{"formula": "orthorhombic BaSr11Cu12Sc12Se36", "sg": "Imm2", "xc": "DFT-r2SCAN", "D_calc [g cm⁻³]": 5.30, "signed distance to the hull of all other phases (positive above) [meV/atom]": 1, "energy of cohesion [eV/atom]": 4.58}